Calculated properties

Ba4 Ga2 O12 Te1 Ti1 (C2/m, #12) was studied in r2SCAN, where its density equals 6.73 g/cm3 and its cohesive energy (E_coh) equals 5.33 eV per atom.

Within r²SCAN+D4, Sb22 Te3 (R3, #146) is found to have a computed band gap of 0.00 eV.